ferroelectric Pca2_1 Hf0.5Zr0.5O2(001) film sandwiched between W(110) electrodes under short-circuit conditions, 8 cation planes thick, ordered alloy, bcc W strained to fit the film, abrupt single-domain model, polarization counted from cubic fluorite, polarized from bottom to top, with one added O atom in the bottom electrode, one per 79 Å², neutral cell
functional: LDA on r²SCAN+rVV10 geometries
remark: not checked against measurements; the added atom left the layer that it was put in
incorporation energy of the added O relative to O2 at 0 K, uncorrected: -1.49 eV